Computed values

amorphous Ga-Zn oxide (Ga:Zn = 5:1), Ga atom (bonded to 4 O; to 5 O without the defect; 2.86 Å from the defect) at an O vacancy with one H 3.9 Å away (charge -1; as H on metal; the missing O was bonded to 2 Ga and 2 Zn; the metals nearest to the vacant site are Ga at 1.4 Å, Ga at 1.7 Å, Ga at 2.1 Å, Ga at 3.0 Å and Ga at 3.6 Å) | DFT (r2SCAN) (remark: such values missed their lab check; a learned potential made the glass; metals trap two of the electrons) | quadrupole coupling C_Q of ⁷¹Ga: 20.9 MHz | field-gradient asymmetry η: 0.52
amorphous oxide of Ga and Zn in the atomic ratio 2:1, Ga atom (bonded to 4 O; 2.41 Å from the defect) at interstitial H (charge +1; as a hydroxyl; nearest metals Ga at 2.2 Å, Ga at 2.4 Å, Ga at 2.6 Å, Ga at 3.1 Å and Zn at 3.3 Å) | DFT (r2SCAN) (remark: such values missed their lab check; a learned potential made the glass) | quadrupole coupling C_Q of ⁷¹Ga: -14.8 MHz | field-gradient asymmetry η: 0.26
amorphous oxide of In and Ga in the atomic ratio 1:5, Ga atom (bonded to 5 O; to 4 O without the defect; 2.63 Å from the defect) at interstitial H (charge +1; as a hydroxyl; nearest metals Ga at 2.5 Å, Ga at 2.6 Å, In at 2.8 Å, Ga at 2.8 Å and Ga at 2.8 Å) | LAK on r2SCAN geometries (remark: such values missed their lab check; a learned potential made the glass; includes a lasting rearrangement of the glass) | quadrupole coupling C_Q of ⁷¹Ga: 26.2 MHz
a-Ga2O3, Ga atom (bonded to 4 O; to 5 O without the defect; 3.45 Å from the defect) at interstitial H (charge -1; as a hydroxyl; nearest metals Ga at 2.4 Å, Ga at 2.5 Å, Ga at 2.8 Å, Ga at 3.0 Å and Ga at 3.0 Å) | HSE06 on r2SCAN geometries (remark: such values missed their lab check; a learned potential made the glass; metals trap two of the electrons; includes a lasting rearrangement of the glass) | quadrupole coupling C_Q of ⁷¹Ga: 22.2 MHz